CuGd₂O₄ (space group I4/mmm, #139)
functional: r²SCAN+U
theoretical Kane energy of the transition across the least direct gap: 0.01 eV
theoretical height of the onset of absorption above the band gap: 0.88 eV
birefringence at 589 nm: 0.187
refractive index at 589 nm: 2.21

GaSc₃O₆ (space group R3̄, #148)
functional: Boltzmann equation in the hybrid HSE06
share of the lattice thermal conductivity that is tunnelling between modes at 300 K by the Boltzmann equation in HSE06: 6.55 %
ratio of the best direction's lattice thermal conductivity to the worst's at 300 K by the Boltzmann equation in HSE06: 1.08
lattice thermal conductivity in HSE06 at 300 K in the worst direction: 11.68 W/(m K)
mean width of the phonons, as a share of their frequency, at 300 K by the Boltzmann equation in HSE06: 1.59 %
mean lattice thermal conductivity at 300 K by the Boltzmann equation in HSE06: 12.33 W/(m K)

HgHo₆Se₄ (space group Cmcm, #63)
functional: r²SCAN, with independent particles
film's extinction coefficient k at 365 nm: 1.38
film's refractive index n at 365 nm: 1.95

Nb₅Si₄ (space group P4₁2₁2, #92)
functional: r²SCAN, from the optical spectrum
plasma energy of the free electrons: 2.68 eV

β-MoMgO₄ (space group C2/m, #12), (110) surface plane
functional: r2SCAN
surface energy: 0.32 J/m2

NiCu₂SiO₅ (space group C2/m, #12)
functional: r²SCAN+U
largest atomic moment: 1.71 μB
magnetisation: 0.00 T
lead of parallel spins over the best other order: -9 meV per magnetic atom

IOF₃ (space group P2₁2₁2₁, #19)
functional: r²SCAN+D4
highest vibration at Γ, without the longitudinal shift: 835 cm⁻¹
share of the strongest Raman line in the spectrum's area: 19 %

double perovskite ScBa₂SbO₆
functional: r²SCAN+U
density: 6.42 g/cm³
energy above competing phases: -126 meV/atom
measured: ScBa2SbO6 (tetragonal): density = 6.54 g/cm³

Zn3Mo2O8(TeO3) (space group C2/m)
functional: r²SCAN+U
remark: without LO-TO splitting
highest zone-center phonon frequency: 959 cm-1

thortveitite-type In₂Ge₂O₇
functional: HSE06
theoretical least direct gap: 3.89 eV
density: 5.67 g/cm³
energy above competing phases: -27 meV/atom
measured: band gap = 4.43 eV

Ti₄Sr₃RaO₁₂ (space group I4mm, #107)
functional: r²SCANh
theoretical band gap: 3.12 eV

rock-salt YTe (space group Fm-3m)
functional: r2SCAN
width of the hyperbolic range of photon energy: 0.00 eV
chroma C*: 44
lightness L*: 60
redness a*: 17
yellowness b*: 41
least plasma energy over polarisations: 5.82 eV

MnSrSb₂ (space group P4/nmm, #129)
functional: r²SCAN+DMFT at 600 K with a fixed double counting
resistivity's change with a tenth of the assumed scattering rate: 81 %

Cu2PSe3 (space group Imm2)
functional: r2SCAN
root-mean-square Fermi velocity: 4.77 10⁵ m/s
plasma frequency along a: 4.80 eV
plasma frequency along b: 0.95 eV
plasma frequency along c: 0.91 eV

Ti2AlC MAX phase (space group P63/mmc)
functional: phonons alone in r²SCAN, at 300 K
mean free path of electrons at 300 K in r2SCAN, with any correction for spin-orbit coupling: 15.7 nm
phonon-limited resistivity at 300 K: 11.14 μΩ cm
measured: resistivity = 22.6 μΩ cm (298 K, electrical conductivity)

Nb3B4 (space group Immm)
functional: phonons alone in r²SCAN, at 300 K
mean free path of electrons at 300 K in r2SCAN, with any correction for spin-orbit coupling: 11.4 nm
phonon-limited resistivity at 300 K in r2SCAN, with any correction for spin-orbit coupling: 9.78 μΩ cm

In₄AsP₃ (space group I4̄2m, #121)
functional: r2SCAN
formation energy: -0.38 eV/atom

Zn₂TeS (space group R3m, #160)
functional: HSE06+D3
theoretical band gap: 1.31 eV
measured: ZnS0.5Te0.5 (alloy): band gap = 2.36 eV

Mo₃KS₃ (space group P6₃/m, #176)
functional: r²SCAN+rVV10
net magnetic moment: 0.00 μB/atom

SnGa₄Sb₂Te (space group I4̄, #82)
functional: TASK
theoretical excess of the least direct gap over the band gap in TASK: 0.00 eV

CuBa₂O₂Cl (space group R3̄m, #166), wavelength: 248, thickness: 2000, diameter: 80, bias: 5, gap: HSE06, bands: semilocal, electron mobility: 11, permittivity: 11
functional: AMSET (on r²SCAN's bands)
remark: with an input set by hand
mobility of holes in the photodiode: 0.3 cm²/(V s)

Mn₂MgSb₂ (space group P3̄m1, #164)
functional: Boltzmann equation in r²SCAN
remark: without scattering by spins
ratio of the best direction's lattice thermal conductivity to the worst's at 300 K by the Boltzmann equation in r2SCAN: 1.16
lattice thermal conductivity in its worst direction at 300 K by the Boltzmann equation in r2SCAN: 1.41 W/(m K)
mean lattice thermal conductivity in r2SCAN at 300 K: 1.56 W/(m K)

wurtzite-derived BeSiN₂, (120) surface plane
functional: r2SCAN
surface energy: 2.52 J/m2

Mg3Ga2S6 (space group R3), (11-23) surface
functional: r²SCAN+rVV10
surface energy: 0.64 J/m2